First-principles data

When BF3 adsorbed on bare Cu(111) (coverage 1.14 per nm², intact) is calculated with r2SCAN+rVV10, the smallest interatomic distance between non-bonded adsorbate F and surface Cu atoms is 3.08 Å and the maximum adsorption-induced B–F bond length change is 0.004 Å.